First-principles data

crystal & space group & method & calculated E$_{g}$ [eV] & measured \\
\hline
orthorhombic PtGe$_{2}$ & Pnnm & HSE06 & 0.0 & band gap 0 eV (metallic, no gap) \\